Calculated properties

compound  symmetry  system  functional  result
rhombohedral ordered YSc0.5In0.5N2  No. 160  -  PET-OMAD-S (machine-learned potential)  elastic modulus C44 86.76 GPa; Poisson's ratio from the Hill-averaged bulk and shear moduli 0.258; polycrystalline longitudinal elastic wave velocity vl 6.999 km/s; S-wave velocity of the polycrystalline material 3.995 km/s; Debye temperature from elastic wave velocities 561.5 K
rhombohedral Pb2SnTiO6  No. 160  -1.6% [0001] uniaxial strain  PET-OMat-S (machine-learned potential)  cell volume per atom 13.4 A^3/atom
PbSi4C5  I-4m2  -  GGA-PBE  formation energy from the elements 0.20 eV/atom
monoclinic Bi4SbO4I  No. 12  -  r²SCAN  cell volume per atom 21.1 A^3/atom